compound; symmetry; case; method; formation energy [eV]
SnGe5; P3m1; neutral Sn-on-Ge antisite (site 5 of 10), 48-atom cell, Sn-rich; MACE-MPA-0 (machine-learned potential); 0.16